First-principles data

The band of the O-H stretch of weakly hydrogen-bonded OH bonded to Si (one mode per cell) at the reacting site after the step O-H* + HfCl4 → O-HfCl3* + HCl on α-cristobalite SiO2(101) surface with 2.4 trimethylsiloxy and 2.4 OH groups per nm² (1.6 nm² per periodic cell) was studied in r2SCAN+rVV10 (remark: such values missed their lab check in r2SCAN+rVV10; one of several forms of this termination; the product may have lower forms), where its harmonic frequency equals 3804 cm^-1 and its harmonic vibrational frequency upon H-to-D isotopic substitution equals 2771 cm^-1.